Calculations on a Fe-on-B substitution (Fe_B) in zinc-blende BN (charge -1, spin 2, about D2d symmetry, nucleus: B with 4 N at 1.50 to 1.59 Å, 2.6 Å from the atom with the most spin, mean of 8 alike) with DD-PBE0 on HSE06 geometries yield an a_iso(¹¹B) of 0.80 MHz, an axial part b of the boron-11 hyperfine tensor (where A∥ = a + 2b) of 1.26 MHz, a boron-11 quadrupole coupling constant (QCC) of -0.62 MHz and an integrated spin magnetization in the atom's Voronoi volume of 0.011 electrons.